vacancy-compensated, anion-doped Pca2₁ Hf$_{0.5}$Zr$_{0.5}$O$_{2}$ with C on 3.12% of anion sites and 3.12% of O sites empty, fully relaxed, single Hf$_{16}$Zr$_{16}$C$_{2}$O$_{60}$ SQS | r2SCAN+rVV10 (remark: not checked against measurements) | lattice constant a: 5.224 Å | lattice constant b: 5.066 Å | lattice constant c: 5.086 Å
β-Ga$_{2}$O$_{3}$ (C2/m), $\mathrm{C_{O}}$–$\mathrm{Zr_{Ga}}$ center, lowest-energy configuration for each charge state | HSE (remark: not checked against measurements) | change in formation energy at a hydrostatic volume change of -1.5% (charge -1, Fermi level at the valence band top): 304 meV | change in formation energy at a hydrostatic volume change of +1.5% (charge -1, Fermi level at the valence band top): -300 meV | change in formation energy at -2% biaxial strain in the (001) plane (charge -1, Fermi level at the valence band top): 612 meV | change in formation energy at +2% biaxial strain in the (001) plane (charge -1, Fermi level at the valence band top): -690 meV | change in formation energy at -1% strain under uniaxial stress along [100] (charge -1, Fermi level at the valence band top): 78 meV | change in formation energy at +1% strain under uniaxial stress along [100] (charge -1, Fermi level at the valence band top): -76 meV
first intermediate in the aqueous cleavage of the Si-H bond of Si(OH)3-H by acid hydrolysis with H3O⁺, 3 further explicit waters, etchant at 1 mol/L, associative path; at this point: adduct | B3LYP-D4/C-PCM | Si-H distance (bond to the leaving group): 1.464 Å
a-InGaZnO (In:Ga:Zn = 1:3:2), Ga atom (neighbours O at 1.84, 1.84 and 1.87 Å; nearest metal Zn at 2.79 Å; 1.93 Å from the defect) with the most spin in its sphere at an O vacancy with one H 3.9 Å away (charge 0; as H on metal; the missing O was bonded to 2 Ga and 1 Zn; the metals nearest to the vacant site are Zn at 1.4 Å, Ga at 1.9 Å, Ga at 2.3 Å, Zn at 3.1 Å and Zn at 3.7 Å) | r²SCAN (remark: not checked against measurements; a learned potential made the glass; this method's Ga and In couplings were 30 to 70% too small in two measured radicals; the isotropic part lacks core polarization; this form is never the stable one in HSE06) | isotropic ⁶⁹Ga hyperfine coupling: 1335 MHz | principal ⁶⁹Ga hyperfine value (smallest in size): 1263 MHz | principal ⁶⁹Ga hyperfine value (middle in size): 1266 MHz | principal ⁶⁹Ga hyperfine value (largest in size): 1475 MHz
gaseous PtCl2(PMe3), name: dichloro(trimethylphosphine)platinum | ωB97M-V//ωB97X-D3(BJ) | Pt 5d share of the orbital emptied by vertical ionization: 56 % | Cl 3p share of the orbital emptied by vertical ionization: 43 % | root-mean-square radius of the orbital emptied by vertical ionization: 1.9 Å
rutile GeO2 (P42/mnm), Co on Ge's site, net spin 2 μB at charge -1 and 3 μB at charge -2, in a metastable form at charge -1 | HISS + one-dimensional multiphonon theory with HSE06 coupling (remark: a lower electronic state was found; other routes probably dominate; such values missed their lab check badly, and real capture can be far faster) | direct multiphonon capture cross-section at 300 K (electron capture at charge -1): 3.2e-22 cm²
ordered Hf$_{0.5}$Zr$_{0.5}$O$_{2}$ (Pc), $\mathrm{Rh_{Hf}}$, polar orthorhombic phase, Hf and Zr in alternate (001) planes, charge 0, spin 1/2, about C1 symmetry, nucleus: O with 1 Rh at 1.98 Å, 1 Zr at 2.21 Å and 1 Hf at 2.22 Å, 1.98 Å from the atom with the most spin | r2SCAN on HSE06 geometries | quadrupole coupling eQVzz/h of ¹⁷O: -5.46 MHz | net spin on the atom (in its Voronoi cell): 0.116 electrons
ferroelectric orthorhombic HfO$_{2}$, $\mathrm{C_{O}}$–$\mathrm{Sr_{Hf}}$ center, charge -1, at a 3-fold site of O, C1 symmetry, local vibrational mode: the 2nd highest of 2, an asymmetric Hf-C-Hf stretch | PBEsol at r2SCAN's lattice (remark: its lab check passed, but had no case like this; may lie within the host's longitudinal optical band) | harmonic wavenumber: 778 cm-1
theta-Al2O3 (C2/m), Ga on Al's site next to Mg on Al's site, charge +1, spin 1, on the Al site with 4 O at a mean 1.77 Å and the Al site with 6 O at a mean 1.93 Å, about C1 symmetry, nucleus: Mg with 6 O at 1.94 to 2.12 Å, part of the defect, 2.12 Å from the atom with the most spin | PBEsol on HSE06 geometries (remark: the isotropic part lacks core polarization) | isotropic ²⁵Mg hyperfine coupling a: 1.34 MHz | axial ²⁵Mg hyperfine coupling b (A∥ = a + 2b): 0.05 MHz
ordered Mg$_{0.5}$Zn$_{0.5}$O (Pmc2$_{1}$), $\mathrm{Gd_{Zn}}$, atomically ordered alloy | r2SCAN with HSE06 band edges + a hydrogenic model with r2SCAN's band mass (remark: the host's gap may be too narrow; this method missed its lab check; 4f levels left out) | transition level above valence band (+1/0): 3.78 eV | transition level below conduction band (+1/0): 0.08 eV
Ca and Zr co-doped wurtzite AlN (16.7% and 16.7% of cation sites, respectively), (0001) film, +1% biaxial strain, Al$_{32}$Ca$_{8}$Zr$_{8}$N$_{48}$ SQS cell, homogeneous polarization switching via the h-BN-like structure | r2SCAN+rVV10 | volume per cation site (at the transition state): 22.33 Å³ | c/a ratio (at the transition state): 1.386 | calculated band gap (at the transition state): 0.97 eV
Ta$_{5}$N$_{6}$ (P6$_{3}$/mcm), Na interstitial migration | RPBE on r2SCAN geometries (remark: not checked against measurements; a lower path may be missing; may be a little too low, as the path may rely on the cell's periodic images) | migration barrier (within the (001) plane): 4.68 eV | upper bound on the migration barrier (in all three dimensions): 7.99 eV | solution energy at the highest saddle (against bulk Na): 5.58 eV